crystal & space group & case & method & remark & orbital contribution to the transverse MR ratio (3-axis avg., B·λ = 100 T·nm) [%] & orbital contribution to the transverse MR ratio (3-axis avg., B·λ = 1000 T·nm) [%] & orbital Δρ$_{∥}$/ρ$_{0}$ averaged over three axes at Bℓ = 100 T·nm [%] & orbital Δρ$_{∥}$/ρ$_{0}$ averaged over three axes at Bℓ = 1000 T·nm [%] \\
\hline
PdBi$_{2}$O$_{4}$ & No. 108 & structure optimized with r2SCAN & LAK + Boltzmann transport with a constant mean free path & not checked against measurements; it has a gap, or nearly one, in some functional, so may be no metal & 0.72 & 49 & 0.095 & 1.5 \\